Computed values

[rev-vdW-DF2] dissociation of adsorbed HCN into CH* and N* on Al-terminated Al3Ta(110) (remark: not checked against measurements): energy of reaction with all species adsorbed separately = -0.46 eV
[r²SCAN on r²SCAN+rVV10 geometries] Si28B6P4O75 model of BPSG with three B and two P for every 14 Si, reaction Si-O + H2O → Si-OH + H-O of one molecule with one Si-O bond, scission of a representative 1.62 Å bond, with 4 O around the attacked silicon and 2 Si subtending 143° at the leaving oxygen (remark: the same calculation in r2SCAN+rVV10 missed its lab check on reaction energies; the glass is a bond-switching model): E(product) − E(empty glass) − E(free molecule) = 0.43 eV
[rev-vdW-DF2 on r²SCAN+rVV10 geometries] Si2N2O (amorphous), reaction Si-N + HBr → Si-Br + H-N of one molecule with one Si-N bond, averaged over 3 representative bonds (remark: the same calculation in r2SCAN+rVV10 missed its lab check on reaction energies; a learned potential made the glass; many such bonds gave no path; at some sites the attacked bond doesn't fully break): E(product) − E(empty glass) − E(free molecule) = 1.86 eV
[optB88-vdW//rev-vdW-DF2] reaction Cu(hfac)(vtms)* → Cu(vtms)* + hfac* on Cu(111), hfac: hexafluoroacetylacetonate, vtms: vinyltrimethylsilane, SiC5H12 (remark: this method puts whole depositions too far uphill): energy of reaction with all species adsorbed separately = 0.41 eV
[rev-vdW-DF2//r²SCAN+rVV10] Si(001)-(2×1)-Cl surface, reaction SiH4(g) + Cl* → SiH3* + HCl(g) (exchange with a surface group; the two bonds swap partners) at a surface Si atom, slab model with a 2.36 nm² lateral cell (remark: not checked against measurements; other bonds change too): E_rxn (separated products vs. separated reactants) = 0.56 eV, E(adsorbed products) − E(separated reactants), before desorption = 0.71 eV
[RPBE//rev-vdW-DF2] the reaction CH3CH(CH3)O* → CH3C(CH3)O* + H* on Ni(111) (remark: not checked against measurements): energy of reaction with all species adsorbed separately = 0.52 eV
[ωB97M-V//r²SCAN+rVV10 with a CCSD(T) cluster correction] amorphous SiO2 with 4.1 OH per nm², reaction OH* + CF3COOH → O2CCF3* + H2O, 1.45 nm² cell (remark: not checked against measurements; one patch of a glass that a learned potential made; the slab has a lower form): energy change of reaction from isolated reactants to adsorbed products = -0.52 eV, reaction energy including product desorption, relative to the separated reactants = 0.06 eV, product desorption energy = 0.58 eV
[rev-vdW-DF2] reaction [CH3][N]1[Si]2[N]([CH3])[C]12[CH3]* → cyclo[C(CH3)N(CH3)SiN(CH3)]* on Ir(111) (remark: not checked against measurements): energy of reaction with all species adsorbed separately = 0.40 eV
[r²SCAN+rVV10] clean ruthenium (0001) surface, reaction Hf(NEtMe)4 → C12H31HfN4* + H* (by C-H scission; Hf(NEtMe)4 = tetrakis(ethylmethylamido)hafnium) at a full inhibitor layer of acetylacetone (enol) (bound by Hacac → C5H7O2* + ½ H2; 2.5 per nm²), less one molecule per cell,, 1.57 nm² of surface per supercell (remark: not checked against measurements; a product has no bond to the surface, and might desorb): energy change of reaction from isolated reactants to adsorbed products = -0.79 eV
[rev-vdW-DF2] surface reaction RhCl(PF3)_ads → RhCl_ads + PF3_ads on Rh(111) with a N precoverage of 6.0 × 10¹⁴ atoms/cm², slab area 1.01 × 10⁻¹⁴ cm² per cell (remark: this method puts whole depositions too far uphill; the layer rearranges into a lower form than its reference; the layer has a lower arrangement that the search missed): energy of reaction with all species adsorbed separately = -0.10 eV
[r²SCAN+rVV10//rev-vdW-DF2] the reaction Rh(PF3)* → Rh* + PF3* on Si-terminated MnP-type RhSi(011) (axes b < a < c) (remark: this method puts whole depositions too far uphill): energy of reaction with all species adsorbed separately = 0.76 eV
[r²SCAN+rVV10//rev-vdW-DF2] reaction of adsorbed Al(CH3)3Cl with adsorbed WOCl3 to form adsorbed Al(CH3)2Cl and WO(CH3)Cl3 on W(110) (remark: this method puts whole depositions too far uphill; a bond is so stretched that an adsorbate may be little more than its pieces): energy of reaction with all species adsorbed separately = 0.87 eV
[RPBE//rev-vdW-DF2] elementary step CHNH* → HCN* + H* on the Si-terminated (011) surface of IrSi (axes b < a < c) (remark: not checked against measurements): energy of reaction with all species adsorbed separately = 0.74 eV
[rev-vdW-DF2//r²SCAN+rVV10] amorphous Si3N4 with surface densities of 4.3 NH2 and 4.3 NH per nm², reaction N-H* + MoO2Br2 → N-MoO2Br* + HBr at a full inhibitor layer of acetylacetone (enol) (bound by Hacac + NH2* → C5H7O2* + NH3; 3.4 per nm²), 1.16 nm² of surface per supercell (remark: not checked against measurements; its edge-sharing tetrahedra may be unusually reactive; one patch of a glass that a learned potential made; other bonds change too; the separated products may be too high; the slab has a lower form): reaction energy including product desorption, relative to the separated reactants = 1.05 eV
[HSE06-D3(BJ)//r²SCAN+rVV10] AlN(0001), with NH2 on three in four of the top Al atoms and NH3 on the rest, carrying the product of N-H* + Ru(EtCp)2 → N-Ru(EtCp)* + EtCpH, reaction Ru(EtCp)* + H2 → RuH* + EtCpH, 1.00 nm² of surface per supercell (remark: not checked against measurements; the polar slab has an unscreened field; the precursor's own reaction is doubtful; the reference surface relaxed to a lower form): energy change of reaction from isolated reactants to adsorbed products = 0.98 eV
[optB88-vdW//rev-vdW-DF2] elementary step SiH2F* + * → SiHF* + H* on Mo(110) (remark: not checked against measurements): energy of reaction with all species adsorbed separately = -0.38 eV